Calculated properties

DFT-r2SCAN predicts that AgPtF6 (P-1) has a shear modulus of elasticity of 13 GPa and a Young's modulus (Y) of 34 GPa.
DFT-r2SCAN gives Pt$_4$Y$_2$LaBa (Pmmn) a shear modulus of elasticity of 25 GPa and a Young's modulus (Y) of 68 GPa.
r2SCAN+U gives FeLi$_2$O$_3$ (C2/m) a shear modulus of elasticity of 74 GPa and a Young's modulus (Y) of 179 GPa.
DFT-r2SCAN predicts that ScGe (Cmcm) has a shear modulus of elasticity of 64 GPa and a Young's modulus (Y) of 158 GPa.
DFT-r2SCAN gives BiBO$_3$ (P2$_1$/c) a shear modulus of elasticity of 23 GPa and a Young's modulus (Y) of 56 GPa.
r2SCAN+rVV10 gives GdLu2Al5O12 (I41/acd) a shear modulus of elasticity of 114 GPa and a Young's modulus (Y) of 287 GPa.
DFT-r2SCAN gives WCo3Ni2 (P-62m) a shear modulus of elasticity of 106 GPa and a Young's modulus (Y) of 278 GPa.
DFT-r2SCAN predicts that 2H-TaNaS$_2$ has a shear modulus of elasticity of 58 GPa and a Young's modulus (Y) of 143 GPa.